Simulation summary

Task: estimate the DFT (LDA) result for tetragonal Ag3In4 [I4/mmm] (-1.5% biaxial strain in the (001) plane).
Answer: density of states N(E) averaged over approximately EF ± 0.2 eV 0.319 states/eV per atom, E_strain 2.617 meV per atom and average in-plane stress (tensile positive) -1.488 GPa

Task: estimate the optB86b-vdW result for CaS3 [Pmm2] (at 1 GPa) (remark: doubtful).
Answer: density of states N(E) averaged over approximately EF ± 0.2 eV 0.162 states/eV per atom

Q: What does rev-vdW-DF2 give for Au [Fm-3m]?
A: The density of states N(E) averaged over approximately EF ± 0.2 eV is 0.291 states/eV per atom, the avg. Fermi velocity vF is 13.17 10⁵ m/s, the GH is 22.21 GPa, the VRH-averaged elastic modulus E is 63.67 GPa, the elastic stiffness c11 is 176.3 GPa and the elastic stiffness c12 is 151.6 GPa.
Measurements on Au (Fm-3m) find a shear modulus of 27.6 GPa, a Young's modulus of 78 GPa (fcc), a C11 of 190 GPa and a C12 of 157 GPa (single crystal, 298 K, adiabatic).

Q: What does DFT-PBEsol give for tetragonal LaNiBN [P4/nmm] (+0.8% biaxial strain in the (110) plane)?
A: The density of states N(E) averaged over approximately EF ± 0.2 eV is 0.437 states/eV per atom, the E_strain is 1.371 meV per atom and the average in-plane stress (tensile positive) is 2.304 GPa.

Task: estimate the DFT-PBEsol result for PbVN2 [R-3m] (remark: doubtful).
Answer: density of states N(E) averaged over approximately EF ± 0.2 eV 0.336 states/eV per atom

Task: estimate the WC result for hexagonal FeGe.
Answer: density of states N(E) averaged over approximately EF ± 0.2 eV 0.752 states/eV per atom, near-EF spin polarization -55.72 % and maximum local spin moment 1.349 Bohr magnetons
Experiment gives FeGe (P6/mmm) an ordered moment of 1.67 μB (hexagonal, for Fe, 4.2 K).

Task: estimate the DFT-PBEsol result for SnZnTe2 [I4/mcm].
Answer: density of states N(E) averaged over approximately EF ± 0.2 eV 0.450 states/eV per atom

Task: estimate the DFT-PBE result for rhombohedral Pb5C3Ge2 [R3m] (at 3 GPa).
Answer: density of states N(E) averaged over approximately EF ± 0.2 eV 0.294 states/eV per atom

Task: estimate the WC result for MoNi [P4/mmm].
Answer: density of states N(E) averaged over approximately EF ± 0.2 eV 1.081 states/eV per atom and avg. Fermi velocity vF 3.877 10⁵ m/s

Task: estimate the DFT (LDA) result for rhombohedral Nb2CN [R-3m].
Answer: density of states N(E) averaged over approximately EF ± 0.2 eV 0.317 states/eV per atom and avg. Fermi velocity vF 7.341 10⁵ m/s

Task: estimate the DFT-PBEsol result for NbC [P63/mmc].
Answer: density of states N(E) averaged over approximately EF ± 0.2 eV 0.455 states/eV per atom

Q: What does revPBE give for hexagonal NaS [P6_3/mmc]?
A: The density of states N(E) averaged over approximately EF ± 0.2 eV is 2.047 states/eV per atom and the avg. Fermi velocity vF is 1.206 10⁵ m/s.

Q: What does rSCAN give for orthorhombic TiTaNbN3 [Imm2]?
A: The density of states N(E) averaged over approximately EF ± 0.2 eV is 0.386 states/eV per atom.

Q: What does DFT (LDA) give for orthorhombic CoTiCu2 [Pmmm] (on the lattice of CoNiCu2)?
A: The density of states N(E) averaged over approximately EF ± 0.2 eV is 0.699 states/eV per atom, the avg. Fermi velocity vF is 2.987 10⁵ m/s and the maximum local spin moment is 0.000 Bohr magnetons.

Q: What does r2SCAN+rVV10 give for TaTe2 [R-3m] (+3% uniaxial strain along [11-20])?
A: The density of states N(E) averaged over approximately EF ± 0.2 eV is 0.622 states/eV per atom, the avg. Fermi velocity vF is 4.743 10⁵ m/s, the E_strain is 7.104 meV per atom and the stress along the uniaxial loading direction (positive for tension) is 2.648 GPa.

Task: estimate the DFT-PBE result for δ-WN [P-6m2] (-1% biaxial strain in the (11-20) plane).
Answer: density of states N(E) averaged over approximately EF ± 0.2 eV 0.486 states/eV per atom, avg. Fermi velocity vF 7.292 10⁵ m/s, E_strain 5.277 meV per atom and average in-plane stress (tensile positive) -8.264 GPa

Task: estimate the DFT-PBEsol result for rhombohedral Nb3Mo3Al2 [R32] (+1% biaxial strain in the (0001) plane).
Answer: density of states N(E) averaged over approximately EF ± 0.2 eV 0.929 states/eV per atom, E_strain 2.731 meV per atom and average in-plane stress (tensile positive) 2.988 GPa

Q: What does DFT-PBE give for monoclinic AuCu3Sn4 [C2/m]?
A: The density of states N(E) averaged over approximately EF ± 0.2 eV is 0.340 states/eV per atom.

Task: estimate the DFT (r2SCAN) result for cubic CeB6 [Pm-3m] (remark: doubtful).
Answer: density of states N(E) averaged over approximately EF ± 0.2 eV 0.730 states/eV per atom and near-EF spin polarization 76.82 %

Q: What does DFT (r2SCAN) give for bcc Fe (-3.6% uniaxial strain along [001])?
A: The density of states N(E) averaged over approximately EF ± 0.2 eV is 0.728 states/eV per atom, the avg. Fermi velocity vF is 4.462 10⁵ m/s, the near-EF spin polarization is -64.67 %, the maximum local spin moment is 2.779 Bohr magnetons, the E_strain is 3.636 meV per atom and the stress along the uniaxial loading direction (positive for tension) is -3.080 GPa.
When unstrained Fe (Im-3m) is measured, the ordered moment is 2.2 μB (for Fe, polarized neutron diffraction).

Q: What does DFT-PBEsol give for monoclinic ordered Al0.5Ga1.5NSb [Cm] (at 3 GPa)?
A: The density of states N(E) averaged over approximately EF ± 0.2 eV is 0.218 states/eV per atom.

Task: estimate the DFT (r2SCAN) result for hexagonal ZrMoN2 [P-6m2].
Answer: density of states N(E) averaged over approximately EF ± 0.2 eV 0.356 states/eV per atom and avg. Fermi velocity vF 2.493 10⁵ m/s

Task: estimate the DFT (r2SCAN) result for hexagonal LaPd2 [P6/mmm] (+2% biaxial strain in the (0001) plane).
Answer: density of states N(E) averaged over approximately EF ± 0.2 eV 0.503 states/eV per atom and avg. Fermi velocity vF 4.772 10⁵ m/s

Q: What does DFT-PBEsol give for tetragonal FeCo3Ni3Ge [P4mm]?
A: The density of states N(E) averaged over approximately EF ± 0.2 eV is 0.930 states/eV per atom, the near-EF spin polarization is -36.83 % and the maximum local spin moment is 2.504 Bohr magnetons.